[HSE06] O-vacancy defect near the Hf0.5Zr0.5O2(100) (orthorhombic)/Al2O3 (amorphous) interface, site in the amorphous Al2O3 film, 5.1 Å off interface 1, CN = 3 (Al) (remark: one site in one model; a nearby site is lower; a lower state of another sort isn't counted; a lower structure may be missing; this method missed its lab check): position of the +2/0 level above the valence-band top of orthorhombic Hf0.5Zr0.5O2 = 4.45 eV, (+2/0) thermodynamic charge transition level referenced to the conduction-band minimum of orthorhombic Hf0.5Zr0.5O2, positive downward = 1.12 eV, (+2/0) charge transition level above the a-Al2O3 VBM = 3.93 eV, (+2/0) charge transition level below the CBM of amorphous Al2O3 = 1.51 eV
[r2SCAN] interstitial O near the interface of orthorhombic Hf0.5Zr0.5O2(100) on amorphous SiO2, 0.4 Å into the orthorhombic Hf0.5Zr0.5O2 from interface 2, bonded to 1 Hf + 1 Si + 1 Zr at charge +2, bonded to 1 Hf + 1 Si + 1 Zr at charge -2 (remark: one site in one model; the defect moves or rebonds away from this site; the same calculation in HSE06 missed its lab check): position of the +1/0 level above the valence-band top of orthorhombic Hf0.5Zr0.5O2 = 0.70 eV, position of the 0/-2 level above the valence-band top of orthorhombic Hf0.5Zr0.5O2 = 1.63 eV